First-principles data

With r²SCAN, we obtain for the (110) surface of CoAsO4 (Imma) (8.0 Å film) a surface energy of 1.09 J/m². With Stillinger-Weber (force field), we obtain for tetragonal Zn₃SSe₂(100) surface (I-4m2) (film 7.8 angstroms in thickness) a surface energy of 1.01 J/m². Calculations on tetragonal K₃InBr₄(100) surface (I4/mmm) (film 9.8 angstroms in thickness) with r2SCAN+D3(BJ)-ATM yield a surface energy of 0.17 J/m². With DFT-LDA, we obtain for orthorhombic VMo₂(010) surface (Cmcm) (film 13.0 angstroms in thickness) (remark: doubtful: it includes the strain energy of another functional's geometry) a surface energy of 3.28 J/m².